DFT results

cubic ZrTi7N8 (zirconium titanium nitride) (Fm-3m), isolated Te impurity by r2SCAN → heat of solution of Te on N's site 5.81 eV, heat of solution of Te on N's site at saturation 6.97 eV, change of volume by one atom of Te on N's site 22.4 Å³